First-principles data

Compound & System & Theory & Remark & Result \\
\hline
180° domain wall on (100) in polar orthorhombic (Pca21) HfO$_2$ & no reversal of the tetragonal pattern, polar layers displaced by half a cell, a strained -3% and b strained 0% in the plane normal to the polar axis & HSE06 on r2SCAN+rVV10 geometries & not checked against measurements; the cell's two walls differ & domain-wall energy 479.7 mJ/m²; domain-wall migration barrier for a one-step shift of the whole wall, with O staying in its cation tetrahedron 0.5 mJ/m² \\
180° domain wall on (010) in polar orthorhombic (Pca21) ZrO$_2$ & Pbca-like wall (tetragonal pattern reversed, polar layers in register), -2% biaxial strain across the polar axis & r2SCAN+rVV10 & not checked against measurements & domain-wall energy -60.7 mJ/m²; domain-wall migration barrier for a one-step shift of the whole wall, with O staying in its cation tetrahedron 399.7 mJ/m²; zero-barrier field for whole-wall motion (T = 0 K, oxygen remaining in its tetrahedral cation cage) 21 MV/cm; difference in polarization between the two sides of the wall, O staying in its cation tetrahedron 121.3 μC/cm2; dilation across the domain wall -4 pm \\